Computed values

Calculations on Pd3Te3Se in Cm with HSE06+D3(BJ) (remark: doubtful: it includes the strain energy of another functional's geometry) yield a heat of formation of -0.4 eV/atom.